Simulation summary

Crystal	Method	d_min(C–Ir), adsorbate C to surface Ir [angstrom]	d_min(O–Ir), adsorbate O to surface Ir [angstrom]	Longest intra-adsorbate C-C bond length [angstrom]	Intra-adsorbate C–O bond length [angstrom]
CH3C(O)CHCCHC adsorbed on Ir(111)	rev-vdW-DF2	1.98	2.11	1.50	1.26